Calculations on HF2⁻-induced Si–O scission of Si(NH2)2(OH)-OSiH3 (SiON cluster model) in water (3 additional explicit water molecules, 1 M etchant, associative mechanism) with ωB97M-V/C-PCM//B3LYP-D4 (remark: this method missed its lab check) yield a Gibbs free energy of the third intermediate (adduct) relative to the separated reactants at 25 °C of -25.7 kJ/mol, a G(TS4) − G(separated reactants) for Si-O cleavage at 25 °C of 46.2 kJ/mol and a product-complex free energy at 25 °C, referenced to the free reactants of -12.3 kJ/mol.

Calculations on the aqueous cleavage of the Si-O bond of SiF2-O in the ring SiF2O(SiH2O)3 (a cluster model of SiO2) by acid hydrolysis with H3O⁺ (3 further explicit waters, etchant at 1 mol/L, associative path) with r2SCAN-D4/SMD//B3LYP-D4 (remark: this method missed its lab check; probably too high, as the hydronium must stay beside the bond) yield a Gibbs free energy of the third intermediate (adduct) relative to the separated reactants at 25 °C of 73.3 kJ/mol and a product-complex free energy at 25 °C, referenced to the free reactants of 49.5 kJ/mol.

Calculations on Si–Si bond scission by HF2⁻ in water for the silicon model cluster SiHF2–SiH3 (3 additional explicit water molecules, 1 M etchant, associative mechanism) with LC-ωPBE-D3(BJ)/SMD//B3LYP-D4 (remark: this method missed its lab check) yield a Gibbs free energy change ΔG from the free reactants to the 3rd intermediate (bond broken, central atom bearing a new group) at 25 °C of 47.4 kJ/mol and a product-complex free energy at 25 °C, referenced to the free reactants of -128.4 kJ/mol.

Calculations on the breaking of the Si-N bond by NH2O⁻(aq) in SiN_x modeled as the cluster SiF3-NHSiH3 (3 additional explicit water molecules, 1 M etchant, associative mechanism) with DLPNO-CCSD(T)/CBS//B3LYP-D4 plus ωB97M-V/SMD solvation (remark: this method missed its lab check) yield a Gibbs free energy of the third intermediate (adduct) relative to the separated reactants at 25 °C of -22.0 kJ/mol, a free energy of the adduct INT4 relative to the isolated reactants at 25 °C of -38.6 kJ/mol, a free-energy difference at 25 °C (fifth intermediate, an adduct, minus separated reactants) of -75.3 kJ/mol and a product-complex free energy at 25 °C, referenced to the free reactants of -84.1 kJ/mol.

With ωB97M-V/C-PCM//B3LYP-D4, we obtain for Si–N bond cleavage in the silicon nitride cluster model SiF3-N(SiH3)2 by HF with acetic acid in aqueous solution (explicit solvation by 3 extra waters, 1 molar etchant in preassociated form, associative channel) (remark: this method missed its lab check) a Gibbs free energy of the third intermediate (adduct) relative to the separated reactants at 25 °C of -20.9 kJ/mol, a free energy of the adduct INT4 relative to the isolated reactants at 25 °C of -7.4 kJ/mol, a relative Gibbs energy of transition state 5 (Si–N scission, 25 °C, separated reactants = 0) of 18.6 kJ/mol and a product-complex free energy at 25 °C, referenced to the free reactants of -26.3 kJ/mol.

Calculations on the cleavage of the Si–O bond by HCl in water for the SiF3-OSiH3 cluster model of SiO2 (explicit solvation by 3 extra waters, 1 molar etchant in preassociated form, associative channel) with LC-ωPBE-D3(BJ)/SMD//B3LYP-D4 (remark: this method missed its lab check) yield a Gibbs free energy of the third intermediate (adduct) relative to the separated reactants at 25 °C of 44.3 kJ/mol, a TS4 free energy referenced to the infinitely separated reactants (Si–O bond rupture and H transfer, 25 °C) of 76.5 kJ/mol and a product-complex free energy at 25 °C, referenced to the free reactants of 50.4 kJ/mol.

With PBE0-D3(BJ)/SMD//B3LYP-D4, we obtain for the breaking of the Si-Ge bond in a cluster model of SiGe, Si(GeH3)(OH)2-GeH3, on reaction with H2F3⁻ in the aqueous phase (3 additional explicit water molecules, 1 M etchant, associative mechanism) (remark: this method missed its lab check) a Gibbs free energy change ΔG from the free reactants to the 3rd intermediate (bond broken, central atom bearing a new group) at 25 °C of 21.4 kJ/mol, a ΔG(isolated reactants → TS4 with 5 H transfers) at 25 °C of 28.2 kJ/mol and a product-complex free energy at 25 °C, referenced to the free reactants of -80.5 kJ/mol.

With ωB97M-V/SMD//B3LYP-D4, we obtain for the aqueous cleavage of the Ti-O bond of Ti(OH)3-OTi(OH)3 (a cluster model of TiO2) by H3PO4 (3 further explicit waters, etchant at 1 mol/L, a path on which the metal first binds the new group) (remark: this method missed its lab check; includes the metal's uptake of water; the metal may hold too few waters; forms with a further bridge, which can be much lower, were left out) a Gibbs energy ΔG at 25 °C of the third intermediate referenced to the separated reactants (uncleaved bond, new ligand other than water at the metal centre) of -9.2 kJ/mol and a product-complex free energy at 25 °C, referenced to the free reactants of 15.5 kJ/mol.